Simulation summary

| compound | space group | system | functional | remark | result |
|---|---|---|---|---|---|
| m-Hf0.5Zr0.5O2 (001) slab in vacuum (P21/c, 6 cation layers) | - | Hf and Zr in alternate planes, 2×1 cell, bare, doped with 1 La for Hf and 1 interstitial H per 53 Å² cell, dopants in the outermost cation layer at the face with the lower vacuum level before doping | one-shot HSE06 on r2SCAN+rVV10 orbitals and geometries | not checked against measurements | energy of solution of hexagonal La2O3 with uptake of H2O and formation of monoclinic HfO2 -2.141 eV per La |
| isolated Pt adatom on strained Rh(111) (in-plane εxx = εyy = −3%) | - | - | RPBE | not checked against measurements | surface migration energy by the hopping mechanism, easiest direction 0.171 eV |
| bare Ru(0001) | - | gain peak (mostly the umbrella of CH3 bonded to In) in the infrared difference spectrum (after less before, reacting groups only, field normal to the surface, 20 cm-1 line width) of the step InMe3 → InMe2* + Me*, 1.0 nm² cell | r2SCAN+rVV10 | not checked against measurements; the product may have lower forms | per-cell gain in infrared absorption intensity, given as that of one equally tall line 14 km/mol |
| ordered Hf0.5Zr0.5O2 | Pc, #7 | H_i–H_i complex, polar orthorhombic phase, Hf and Zr in alternate (001) planes, charge -2, C1 symmetry, local vibrational mode: the 2nd highest of 6 | r2SCAN | - | proportion of the vibrational mode's kinetic energy carried by the defect H with the larger separation from its closest Zr 0.97 |
| hydroxylated monoclinic HfO2(001) surface (7.6 bridging OH/nm²) | - | F atom (bonded to Xe, and to Hf of the surface) of intact adsorbed XeF2, coverage = 0.95/nm2 | r2SCAN on r2SCAN+rVV10 geometries | at best metastable, as a reacted form is lower; less sure, as electrons probably drifted into a level that the hole pulls down | q_Bader(F) with the core hole (hole charge included) -0.02 e; number of electrons gained by the adsorbate on core-hole formation from Bader analysis, which overestimates the charge transfer 0.25 |
| the reaction SiH3I* → SiH2I* + H* on Sc/Si-terminated ScSi(010) (axes c < a < b) | - | - | r2SCAN+rVV10//rev-vdW-DF2 | the same calculation in rev-vdW-DF2 missed its lab check; a pose with a barely broken bond is lower; the path may rise further; the barrier may be far too high, as the path may not begin at the reactant's lowest pose; it probably has a faster way to split; only an estimate, as no saddle converged | activation energy from the adsorbed reactant 1.24 eV |
| ceria (CeO2) | Fm-3m | Cu on Ce's site, in the growth that favours it most, with chemical potentials relative to the elements of -0.47 eV for Cu and -8.97 eV for Ce | r2SCAN with HSE06 band edges | not checked against measurements | charge-state +4 formation energy (EF at the VB maximum) -1.09 eV; charge-state +2 formation energy (EF at the VB maximum) 0.70 eV; charge-state +1 formation energy (EF at the VB maximum) 2.34 eV; charge-state 0 formation energy (EF at the VB maximum) 3.86 eV; charge-state -1 formation energy (EF at the VB maximum) 4.70 eV; formation energy with the Fermi level at midgap 2.88 eV |
| tungsten silicide (WSi2) | I4/mmm, #139 | Nb interstitial migration | r2SCAN | - | magnetic moment of Nb at the transition state 0 μ_B; saddle-point relaxation volume 31.8 Å^3; minimum Nb-Si distance at the transition state 2.26 Å; minimum Nb-W distance at the transition state 2.52 Å |
| non-crystalline In2O3 | - | In atom (bonded to 6 O at 2.11 to 2.58 Å), defect-free quenched configuration #5 | r2SCAN with semicore states | such values missed their lab check, which had only other elements; a learned potential made the glass | ¹¹⁵In C_Q 228 MHz |
| tetragonal PbZr0.5Ti0.5O3(001) thin film (space group P4mm) with palladium (001) top and bottom electrodes shorted together | - | 16 cation planes thick, ending in (Zr,Ti)O2 below and PbO above, ordered alloy, fcc Pd strained to fit the film, single domain, polarized toward the top interface | LDA on r2SCAN+rVV10 geometries | the same calculation in HSE06 missed its lab check; sensitive to the k-mesh; sensitive to spin | φBn at the interface where P points from the electrode into the film 1.49 eV; Φn (P pointing toward the interface) 1.73 eV; p-type SBH (polarization away from the interface) 0.85 eV; hole Schottky barrier height with polarization pointing toward the interface 0.61 eV |
| the reaction AlH2(Cp)* → AlH(Cp)* + H* on Ni2Al3(10-11) | - | - | non-spin-polarized r2SCAN+rVV10//rev-vdW-DF2 in VASP | the same calculation in rev-vdW-DF2 missed its lab check; these minima needn't be the lowest | ΔE‡_fwd relative to the local minimum adjoining the TS on the reactant side 0.124 eV; reverse activation barrier from the local minimum immediately after the transition state 0.040 eV |
| gas-phase reaction Hf(OMe)3(SMe) → Hf(OMe)3 + SMe | - | - | a collision-limit estimate on PBE0-D3(BJ) | not checked against measurements | common logarithm of an upper bound on the high-pressure-limit rate constant in s⁻¹ at 200 °C -20.8; common logarithm of an upper bound on the high-pressure-limit rate constant in s⁻¹ at 300 °C -13.8; common logarithm of an upper bound on the high-pressure-limit rate constant in s⁻¹ at 400 °C -8.9 |
| HOCl + SiH2(OH)(SiH3) → HCl + SiH2(OH)(OSiH3) (in water) | - | undissociated solutes at 1 mol L⁻¹ in pure water, no explicit solvent molecules | ωB97M-V/SMD//B3LYP-D4 | checked against only a few measurements | reaction Gibbs energy ΔrG at 25 °C -452.2 kJ/mol; ΔE_rxn (electronic) -458.6 kJ/mol |
| a bilayer of α-In2Se3-type Al2Te3 (fourfold side down) in AbBcA CbBaC stacking | - | sites lettered from the bottom, anions in capitals | HSE06 on r2SCAN+rVV10 geometries | not checked against measurements; rough, as the gap is nearly or fully closed | calculated band gap 0.1 eV |
| gaseous BMe3(thf) | - | name: trimethyl(tetrahydrofuran)boron | ωB97X-D3(BJ) | - | E_ZPE 6.423 eV |
| ordered Mg0.125Zn0.875Se | F-43m, #216 | Si_Mg, alloy with an ordered atomic arrangement | DD-RSH-CAM | - | (+2/0) level relative to the valence band maximum 2.25 eV; (+2/0) level's depth below the conduction band minimum 0.95 eV |
| the reaction Ir(MeCp)(chd)* → Ir(cyclo[C(CH2)CHCHCHCH])(chd)* + H* on Ir(100) | - | chd: 1,3-cyclohexadiene | rev-vdW-DF2 | this method missed its lab check; an adsorbate's ring lies on the surface, and has nearly left its metal | activation energy from the adsorbed reactant 0.78 eV |
| In-Zn-O in the amorphous phase (In:Zn at. ratio 1:2) | - | Zn atom (bonded to 4 O; to 5 O without the defect; 3.80 Å from the defect) at interstitial H (charge -1; as a hydroxyl; nearest metals Zn at 2.4 Å, Zn at 2.4 Å, Zn at 2.4 Å, Zn at 2.4 Å and In at 2.5 Å) | r2SCAN | not checked against measurements; a learned potential made the glass; it may ionize in a larger cell; metals trap two of the electrons, and in HSE06 such forms are almost never as stable as charge +1; without the cell's charged background, about 0.2 eV higher per unit of positive charge; with the core hole its sign may differ | initial-state Zn 1s binding energy relative to the average for zinc in the defect-free film 0.03 eV; initial-state Zn 1s core-level binding energy shift relative to the same atom in the defect-free structure 0.19 eV |
| RuAl | Pm-3m | randomly placed Ge atoms on Al sites, 25.0 per 100 lattice sites, or 50% of the Al sites | PBEsol | - | ρ 9.42 g/cm3; volume change relative to the perfect crystal with the same number of lattice sites (uncertainty at least 0.5 percentage points) 0.8 % |
| reaction MoCp2Cl2* → MoCp2Cl* + Cl* on Mo(110) precovered with 6.8 Cl per nm² | - | simulation cell of 1.75 nm² in the surface plane | harmonic transition-state theory on rev-vdW-DF2 | this method missed its lab check on clean surfaces' barriers; an adsorbed state may be short-lived; no saddle, as the path falls straight to the products; may be too fast, as any rise to the separated fragments isn't counted | base-10 logarithm of the forward reaction rate constant in s⁻¹ at 200 °C 9.9; base-10 logarithm of the forward reaction rate constant in s⁻¹ at 300 °C 10.4; base-10 logarithm of the forward reaction rate constant in s⁻¹ at 400 °C 10.7 |
| InSe monolayer, free-standing, with one top-side Se point vacancy and one Zr atom | - | TS for passing through the sheet | r2SCAN+rVV10 | - | ΔE_def(sheet) 2.85 eV |
| amorphous oxide with a metal composition of In:Ga:Zn = 2:1:1 | - | metal with a share of the trapped electrons at an O vacancy holding one H (charge -1; with two electrons trapped on metals) | LAK on r2SCAN geometries | such values missed their lab check, which had only other elements; a learned potential made the glass; most sites may ionize in a larger cell; some sites aren't minima in HSE06; some sites include a lasting rearrangement of the glass; most sites are probably less stable than at charge +1 | mean magnitude of the ¹¹⁵In quadrupolar coupling constant C_Q over 33 sites where that atom is In 270 MHz; ¹¹⁵In quadrupole coupling e²qQ/h (C_Q), smallest magnitude among 33 sites occupied by In 169 MHz; max abs(C_Q) for ¹¹⁵In over 33 sites where that atom is In 378 MHz; 1σ scatter of absolute ¹¹⁵In C_Q values over 33 sites occupied by In 61 MHz; average absolute ¹¹⁵In quadrupole coupling constant C_Q for the 8 sites where In is bonded to 3 O 256 MHz; average absolute ¹¹⁵In quadrupole coupling constant C_Q for the 14 sites where In is bonded to 4 O 286 MHz |
| reaction Hf(N(CH3)2)3(NH3)* → Hf(HN(CH3)2)(N(CH3)2)2(NH2)* on Hf/N-terminated HfN(100) | - | - | optB88-vdW//rev-vdW-DF2 | this method puts whole depositions too far uphill | reaction energy at infinite separation of the adsorbed species -0.70 eV |
| clean TiN(100) | - | C atom (in C4H12HfN2; bonded to 3 H and N; C-N 1.46 Å; one of 3 alike) of the adsorbed product of the step Hf(NMe2)3* → Hf(NMe2)2* + NMe2* (earlier: Hf(NMe2)4 dissociates at its bond to NMe2), coverage = 0.86/nm2 | r2SCAN ΔSCF on r2SCAN+rVV10 geometries | its lab check passed, but had no case like this; the program warned about the relaxation's electronic state; the product may have lower forms | EB(C 1s) (EF = 0, calibrated to one experimental line) 286.43 eV |
| near-interfacial O_i defect in an a-HfO2/a-Al2O3 stack | - | site in a-Al2O3 at 0.9 Å from interface no. 2, bound to 2 O in the +2 state and to 2 Al plus 2 Hf in the -2 state | HSE06 | one site in one model; the defect moves or rebonds away from this site | total spin magnetisation in charge state -2 0.00 μ_B; length of the shortest bond formed by the O atom, with Al, charge state -2 1.741 Å; IAO-based partial atomic charge on O at total charge -2 -0.83 e |
| amorphous In-Zn oxide (In:Zn = 2:1) | - | Zn atom (bonded to 4 O; 3.93 Å from the defect) at an O vacancy (charge +2; the missing O was bonded to 3 In; nearest metals In at 1.9 Å, In at 2.2 Å, In at 2.5 Å, In at 3.0 Å and In at 3.2 Å) | HSE06 on r2SCAN geometries | such values missed their lab check; a learned potential made the glass | ⁶⁷Zn quadrupole coupling constant (C_Q) -13.1 MHz |
| interstitial H near the interface of SiO2 on the polar faces of Al0.25Ga0.75N | - | 1.0 Å into the amorphous SiO2 from interface 1, the metal face, (0001), of Al0.25Ga0.75N against SiO2, bonded to 1 O at charge +1, bonded to 1 Ga at charge -1, Fermi level at the VBM of Al0.25Ga0.75N, against H2 molecules | HISS | one site in one model; the H stays a proton, with its electrons on the stack's own atoms; not checked against measurements | E^f (q = 0) 0.56 eV |
| aqueous oxidation of the Si-Si bond of SiF-Si at a corner of a ten-atom cage cut from silicon and capped with H, as on a (111) face (a cluster model of silicon) by H2O2 with F⁻ | - | stepwise oxidation mechanism, with 3 additional explicit waters, etchant as a preformed complex at 1 M | r2SCAN-D4/SMD//B3LYP-D4 | this method missed its lab check | Gibbs free energy barrier at 25 °C (largest rise from the reactants or any preceding minimum) 60.8 kJ/mol; log10 of the Eyring rate constant per bond (s⁻¹) at 25 °C and 1 M preassociated etchant 2.1 |
| stibnite Sb2S3 | Pnma | interstitial Ta, in the growth that favours it most, with chemical potentials relative to the elements of -2.56 eV for Ta | r2SCAN+rVV10 with HSE06 band edges | a lower state may be missing; an unsure finite-size correction; not checked against measurements | charge-state +5 formation energy (EF at the VB maximum) -2.55 eV; formation energy with the Fermi level at midgap 2.02 eV |
| (0001) surface of β-Si3N4 bearing 6.0 NH2 and 6.0 NH per square nanometer | - | band of the rock of CH3 bonded to N (the 3rd highest in wavenumber of 3 such; 2 modes per cell) at the reacting site after the step N-Hf(NH2)(NMe2)2* + NH3 → N-Hf(NH2)2(NMe2)* + HNMe2 (earlier: Hf(NMe2)4 binds at N-H and loses NMe2 as HNMe2, then NH3 replaces the grafted group's NMe2 with NH2, releasing HNMe2), lateral cell size 1.5 nm² | PBEsol | not checked against measurements; another conformer than in r2SCAN+rVV10; the product may have lower forms; rough, from few k-points | in-plane IR intensity per cell (x + y) 2.2 km/mol |
| bare Cu(111) | - | Br atom (in BrGa; bonded to Ga) of reacted GaBr3 (split into BrGa (on Cu) and 2 × Br (on Cu)), coverage 1.14 per nm² | RPBE ΔSCF on r2SCAN+rVV10 geometries | not checked against measurements; other products may be lower; a charge-transfer final state, so the main line may lie higher | ΔBE(Br 3d5/2) vs. Br bonded to Ga in GaBr3(g) (adsorbate-free surface work function Φ added) -2.68 eV |
| gas-phase ligand exchange Ta(N(CH3)2)5 + BH3 → TaH(N(CH3)2)4 + BH2N(CH3)2 | - | - | transition-state theory with Eckart tunneling on ωB97M-V//ωB97X-D3(BJ) | not checked against measurements; in ωB97M-V at 300 °C it's limited by collisions, so only an upper bound; overstated, as the saddle lies below the reactants | log10 k at 100 °C (high-pressure limit, k in cm³ molecule⁻¹ s⁻¹) -9.2; log10 k at 200 °C (high-pressure limit, k in cm³ molecule⁻¹ s⁻¹) -9.2; log10 k at 300 °C (high-pressure limit, k in cm³ molecule⁻¹ s⁻¹) -9.1; log10 k at 400 °C (high-pressure limit, k in cm³ molecule⁻¹ s⁻¹) -9.1 |